Computed values

crystal & symmetry & theory & remark & result \\
\hline
In3SnSe6 & #11 & r²SCAN+rVV10 & - & Sn-site Vzz 1.93 ×10²¹ V/m²; EFG asymmetry parameter η at the Sn site 0.29 \\
YNi3Si3 & I4/mmm & DFT-r2SCAN & - & yttrium 4d occupation number per atom 2.3; mean energy of the filled yttrium 4d states measured from the Fermi level -2.96 eV; nickel 3d occupation number per atom 8.9; mean energy of the filled nickel 3d states measured from the Fermi level -2.71 eV; silicon 3p occupation number per atom 3.0; mean energy of the filled silicon 3p states measured from the Fermi level -4.39 eV \\
Sc4Co3Cu & #123 & DFT-r2SCAN & - & calculated energy gap 0.00 eV \\
Ba2Bi2CuMgF14 & C2/c & r²SCAN+U & - & unsigned on-site spin magnetic moment (Cu, w/ SOC) 0.80 Bohr magnetons; total spin mag. moment incl. SO coupling 1.00 μB per formula unit \\
Ba3Ag4Al4 & Cmcm & DFT-r2SCAN & - & Ba 5d projected DOS at the Fermi level (states/eV per Ba atom) 0.65; Ag 4d projected DOS at the Fermi level (states/eV per Ag atom) 0.032; Al 3p projected DOS at the Fermi level (states/eV per Al atom) 0.31 \\
Ba4RhNBr2 & #10 & r²SCAN+rVV10 & - & energy separation between the two highest valence bands 0.29 eV \\
Ba8Bi5As & I-4 & r²SCAN+rVV10 & - & formation energy from the elements -1.18 eV/atom \\
Ag3PS4 & #218 & DFT-r2SCAN & - & Ag-site Vzz 13.4 ×10²¹ V/m²; EFG asymmetry parameter η at the Ag site 0.00; P-site Vzz 0.00 ×10²¹ V/m²; S-site Vzz 17.7 ×10²¹ V/m²; EFG asymmetry parameter η at the S site 0.00; unsigned quadrupole coupling constant (QCC) of S 29.8 MHz \\
Dy2Fe12P7 & Pm & DFT-r2SCAN & - & avg. Bader charge (Dy) 1.57 e; avg. Bader charge (Fe) 0.40 e; avg. Bader charge (P) -1.13 e \\
La8As3Se5 & R-3m & r²SCAN+rVV10 & - & mean atoms-in-molecules (AIM) basin volume for La 23.3 Å³; mean atoms-in-molecules (AIM) basin volume for As 34.6 Å³; mean atoms-in-molecules (AIM) basin volume for Se 33.6 Å³ \\
Sc12Cu6In & #204 & DFT-r2SCAN & - & CIELAB lightness L* 81; CIELAB a* -3; b* 8; chroma C* 9 \\
YCu2As2 & #164 & DFT-r2SCAN & metallic, and in good metals electrons carry most of the heat & K/μ 3.61; vl 4.49 km/s; vt 2.02 km/s; mean sound speed 2.28 km/s; θD 256 K; minimum lattice contribution to the thermal conductivity 0.68 W/m-K \\
ZrTi2In4 & I4/mmm & DFT-r2SCAN & - & electronic density of states at the Fermi level N(EF) 0.68 per eV per atom \\
Ni5Pt6Ge & Immm & DFT-r2SCAN & - & ρλ along the worst axis 12.0 ×10⁻¹⁶ Ω m²; spin polarization P of the electric current 61 % \\
ScTaAl2 & #123 & DFT-r2SCAN & - & Sc-site Vzz -0.32 ×10²¹ V/m²; EFG asymmetry parameter η at the Sc site 0.00; unsigned quadrupole coupling constant (QCC) of Sc 1.72 MHz; highest NQR transition frequency for Sc 0.369 MHz; Ta-site Vzz 14.8 ×10²¹ V/m²; EFG asymmetry parameter η at the Ta site 0.00 \\
Sc4GaSnO & #63 & DFT-r2SCAN & - & mean atoms-in-molecules (AIM) basin volume for Sc 12.4 Å³; mean atoms-in-molecules (AIM) basin volume for Ga 35.0 Å³; mean atoms-in-molecules (AIM) basin volume for Sn 39.2 Å³; mean atoms-in-molecules (AIM) basin volume for O 12.1 Å³ \\